PBEsol at r2SCAN's lattice gives the Nᵢ–B_Ga center in wurtzite gallium mononitride (q = +3, point group Cs) a mean distance from N to 2 N neighbours (for the defect's N) of 1.323 Å and a mean distance from B to 3 N neighbours (for the defect's B) of 1.466 Å.